{"compound": "α-cristobalite SiO2(101) slab bearing 4.9 single silanols (≡Si-OH) per square nanometer of surface", "system": "band of the Si-O stretch of OH bonded to Si (mixed with the bend of OH bonded to Si; motion of the slab's own bonds; the lower in wavenumber of 2 such; one mode per cell) at the reacting site after the step O-HfCl3* + H2O2 → O-HfCl2(OOH)* + HCl (earlier: HfCl4 binds at O-H and loses Cl as HCl), supercell cross-section 1.6 nm²", "method": "rev-vdW-DF2", "remark": "the product may have lower forms", "average bond length for the stretching mode [Å]": 1.642}
{"compound": "β-Si3N4(0001) with 6.0 NH2/nm² and 6.0 NH/nm²", "system": "band of the antisymmetric Si-N stretch of NH bonded to two Si (mixed with the bend of CH bonded to two C and Ru; one mode per cell) at the reacting site after the step Ru(chd)(CO)3 → Ru(chd)(CO)2* + CO (chd = 1,3-cyclohexadiene), supercell cross-section 1.5 nm²", "method": "rev-vdW-DF2", "remark": "the product may have lower forms", "average bond length for the stretching mode [Å]": 1.718}
{"compound": "adsorbate-free Mo(110)", "system": "band of the antisymmetric W-F stretch of F bonded to Mo and W (2 modes per cell) at the reacting site before the step WF5* → WF4* + F* (earlier: WF6 dissociates at its bond to F), supercell cross-section 1.1 nm²", "method": "rev-vdW-DF2", "average bond length for the stretching mode [Å]": 1.992}
{"compound": "silicon (100)-(2×1) surface with one NH2 group and one hydrogen atom per dimer and the groups lined up on one side of the row", "system": "band of the symmetric Si-N stretch of NH bonded to two Si (mixed with the rock of CH3 bonded to Si; Si-C stretch of CH3 bonded to Si; one mode per cell) at the reacting site after the step N-H* + SiMe3(NMe2) → N-SiMe3* + HNMe2, supercell cross-section 1.2 nm²", "method": "rev-vdW-DF2", "remark": "the product may have lower forms", "average bond length for the stretching mode [Å]": 1.743}
{"compound": "a-HfO2 surface at a coverage of 6.7 OH/nm²", "system": "band of the O-H stretch of hydrogen-bonded OH bonded to two Hf (one mode per cell) at the reacting site before the step O-H* + HfCl4 → O-HfCl3* + HCl, supercell cross-section 1.2 nm²", "method": "rev-vdW-DF2", "remark": "one small patch, and a learned potential made the glass", "average bond length for the stretching mode [Å]": 0.993}
{"compound": "bare Ge(100), with buckled dimers (p(2×2))", "system": "band of the Ge-O stretch of O bonded to Ge and Mo (one mode per cell) at the reacting site before the step MoO2Cl* → MoO2* + Cl* (earlier: MoO2Cl2 dissociates at its bond to Cl), 1.3 nm² cell", "method": "r²SCAN+rVV10", "average bond length for the stretching mode [Å]": 1.898, "Cartesian IFC between the bonded atoms in the bond direction [eV/Å²]": 8.2}
{"compound": "bare InP(110)", "system": "band of the antisymmetric Si-C stretch of CH3 bonded to Si (mixed with the rock of CH3 bonded to Si; one mode per cell) at the reacting site after the step SiMe3(NMe2) → SiMe3* + NMe2*, 1.5 nm² cell", "method": "rev-vdW-DF2", "remark": "the product may have lower forms", "average bond length for the stretching mode [Å]": 1.882}
{"compound": "amorphous InGaZnO4 with 6.9 OH per nm²", "system": "band of the W-F stretch of F bonded to W (the higher in wavenumber of 2 such; one mode per cell) at the reacting site after the step O-H* + O-WF5* → (O)2WF4* + HF (earlier: WF6 binds at O-H and loses F as HF), 1.2 nm² cell", "method": "rev-vdW-DF2", "remark": "one small patch, and a learned potential made the glass; the product may have lower forms", "average bond length for the stretching mode [Å]": 1.867}
{"compound": "Ru(0001), with a quarter layer of O in hcp hollows (2×2)", "system": "band of the antisymmetric Ru-O stretch of O bonded to Al and three Ru (one mode per cell) at the reacting site after the step AlMe3 → AlMe2* + Me*, supercell cross-section 1.0 nm²", "method": "DFT-PBEsol", "remark": "the product may have lower forms", "average bond length for the stretching mode [Å]": 2.107}